According to r2SCAN+rVV10 with HSE06 band edges, As vacancy in InGa3As4 in P-43m (in the growth that favours it most) has a midgap formation energy of 2.42 eV.
At the r²SCAN level, Sc incorporated on the Al sublattice complexed with Sc incorporated on the Al sublattice in w-aluminium nitride shows a minimum energy found with respect to the nearest pair for charge 0 and defect–defect distance 4.37 Å of -0.02 eV.
According to r2SCAN+rVV10, CdI in No. 164 has a volume of 37 Å^3/atom.
At the HSE06 level, PdMg2F8 (0 0 1) in No. 12 (terminated by 2 F, with MgF2 beneath, from the bulk band edges) shows a VBM depth below vacuum of 10.6 eV.